Computed values

We ran r2SCAN+SOC on ZrPd14In (P4/mmm) and found that its DOS near E_F (about ±0.4 eV) is 0.965 states/eV per atom.

When a neutral Cr vacancy in HfCr2 (Fd-3m) (24-atom cell) is calculated with DFT-r2SCAN, the DOS near E_F (about ±0.4 eV) is 0.913 states/eV per atom.

We ran LAK on Pb3Zr5 (P6_3/mcm, No. 193) and found that its DOS near E_F (about ±0.4 eV) is 0.630 states/eV per atom.

We ran DFT-HSE06 on neutral Te(Cu) in Co2CuTe4 (I4_1/amd, No. 141) (28-atom host supercell) and found that its DOS near E_F (about ±0.4 eV) is 0.217 states/eV per atom.

We ran optB88-vdW on N3Nb2Ta (Imm2, No. 44) and found that its DOS near E_F (about ±0.4 eV) is 0.134 states/eV per atom.

We ran r2SCAN+D3(BJ)-ATM on Cl(S) (next to 4 Ba and 2 La) in Ba5La3S8 (R-3m, No. 166) (substituted fraction x = 1/16) and found that its DOS near E_F (about ±0.4 eV) is 0.388 states/eV per atom.

When In(Ag) in Ag3Pt (Pm-3m, No. 221) (substituted fraction x = 1/24) is calculated with DFT-HSE06, the DOS near E_F (about ±0.4 eV) is 0.197 states/eV per atom.

We ran DFT (LDA) on In2LaMgZn (I-4m2, No. 119) and found that its DOS near E_F (about ±0.4 eV) is 0.348 states/eV per atom.

We ran r2SCAN+rVV10 on neutral V(Y) in AlSiY (P31m, No. 157) (54-atom host supercell) and found that its DOS near E_F (about ±0.4 eV) is 0.392 states/eV per atom.

When neutral H(i) in N5Nb7Ta (Amm2, No. 38) (26-atom host supercell) is calculated with optPBE-vdW, the DOS near E_F (about ±0.4 eV) is 0.542 states/eV per atom.

We ran optB88-vdW on neutral V(Hf) in AlC2Hf (P4/mmm, No. 123) (32-atom host supercell) and found that its DOS near E_F (about ±0.4 eV) is 0.534 states/eV per atom.

When VMoIr6 (P-6m2) is calculated with HISS, the DOS near E_F (about ±0.4 eV) is 0.386 states/eV per atom.